DFT results

h-BN in P63/mmc, C on N's site next to a vacancy of B, at the measured lattice, charge -1, spin 1/2, about C1 symmetry, nucleus: B with 2 N at 1.44 to 1.55 Å and 1 C at 1.69 Å, 1.69 Å from the atom with the most spin by HSE (remark: a lower, rearranged state exists) => CQ(¹¹B) 3.42 MHz, asymmetry parameter η 0.25, spin density integrated over the atom's Voronoi cell 0.047 electrons, net s-electron spin within the atom's projector augmented-wave sphere -0.004 electrons, l = 1 component of the spin population in the atom's PAW sphere 0.008 electrons